At the LDA (VWN) level, AgAlTi2 in P4/mmm, no. 123 shows a computed bandgap energy of 0.00 eV.
According to BEEF-vdW, GaLaOSe2 in Pbcm, no. 57 has a formation energy per atom of -1.82 eV per atom.
According to PBEsol, Cr2HfSiC4 in P3m1, no. 156 has a lowest ω_opt(Γ) (< 0 if imaginary) of 81.10 cm^-1.
According to HSE06, InSc2Te2S2 in C2/m, no. 12 (remark: doubtful: it relaxed to a cell whose proportions differ from the given one's by over 8%) has a computed bandgap energy of 0.00 eV.
At the r2SCAN level, GaPdLa2 in P4/mmm, no. 123 shows a (ρλ)_ab of 20.00 10⁻¹⁶ Ω m² and a c-axis resistivity scaling figure of merit (ρ0λ) of 24.77 10⁻¹⁶ Ω m².
According to r²SCAN+D3(BJ), TaVPt6 in Cmmm (+0.8% biaxial strain in the (001) plane) has a magnetization M of 0.16 μB/atom.
According to OFR2, Al2In2CaBaTe8 in P422, no. 89 (-3% biaxial strain in the (001) plane, other dimensions held) has a computed bandgap energy of 0.72 eV.
At the r²SCAN+rVV10 level, Mn2Sr2OTe2F2 in I4/mmm, no. 139 (on the lattice of Sr2Mn2OSe2F2) shows a largest on-site spin moment of 4.026 μ_B.